Computed values

cubic MoMnSb (F-43m) by r²SCAN => D(EF) 0.18 per eV per atom
orthorhombic Ce4RuPt3 (Pmm2) by r²SCAN => D(EF) 1.64 per eV per atom
hexagonal Ti4ZnInO2 (P-6m2) by r²SCAN => D(EF) 0.64 per eV per atom
orthorhombic ScNb2B4 (Immm) by r²SCAN => D(EF) 0.23 per eV per atom
tetragonal Ti4N3 (I4/mmm) by r²SCAN => D(EF) 0.52 per eV per atom
Y2CuAu (Amm2) by r²SCAN => D(EF) 0.74 per eV per atom
Hf2Zr3Ga3 (P63/mcm) by r²SCAN => D(EF) 0.76 per eV per atom
orthorhombic La5Ni6Al11 (Cmmm) by r²SCAN => D(EF) 0.37 per eV per atom
tetragonal Rh3ZnGa2 (P4/mmm) by r²SCAN => D(EF) 0.22 per eV per atom
UFe3B2 (P6/mmm) by r²SCAN => D(EF) 0.63 per eV per atom
Ba6AgTe2I3 (C2/m) by r²SCAN+rVV10 => D(EF) 0.32 per eV per atom
Y6Ge2BiTe3 (C2/m) by r²SCAN+rVV10 => D(EF) 0.20 per eV per atom
tetragonal Ba2NiPt4Sb3 (P-4m2) by r²SCAN => D(EF) 0.46 per eV per atom
tetragonal Y2ZnAl2 (P4/mbm) by r²SCAN => D(EF) 0.37 per eV per atom
tetragonal TiPt8 (I4/mmm) by r²SCAN => D(EF) 0.97 per eV per atom
orthorhombic MgRh5 (Cmmm) by r²SCAN => D(EF) 1.23 per eV per atom
tetragonal Mg7Zr (I4/mmm) by r²SCAN => D(EF) 0.45 per eV per atom
Hf3Fe8Ge (R3m) by r²SCAN => D(EF) 0.40 per eV per atom
YIrGa4 (Cmcm) by r²SCAN => D(EF) 0.27 per eV per atom
Fr2K(CO3)2 (C2/m) by r²SCAN => D(EF) 0.84 per eV per atom
orthorhombic Sc2Pd2Ga (Immm) by r²SCAN => D(EF) 0.58 per eV per atom
orthorhombic Sr3Ca2Cu (Immm) by r²SCAN => D(EF) 0.83 per eV per atom
CsCl-type YbRu by r²SCAN => D(EF) 1.53 per eV per atom
cubic Sc12Co6Te (Im-3) by r²SCAN => D(EF) 0.58 per eV per atom
Nb2V3Fe (P63/mmc) by r²SCAN => D(EF) 0.74 per eV per atom
tetragonal UTc2Cu (P4/mmm) by r²SCAN => D(EF) 0.79 per eV per atom
orthorhombic Y3Mg2Ru (Cmmm) by r²SCAN => D(EF) 0.50 per eV per atom
cubic TbNi4Au (F-43m) by r²SCAN => D(EF) 0.81 per eV per atom
Fe2CuAl (F-43m) by r²SCAN => D(EF) 0.47 per eV per atom
monoclinic Y8As4Se3 (C2/m) by r²SCAN+rVV10 => D(EF) 0.44 per eV per atom
Y2RhAu (Amm2) by r²SCAN => D(EF) 0.61 per eV per atom
Mn2CrSe3S (Cm) by r²SCAN => D(EF) 0.25 per eV per atom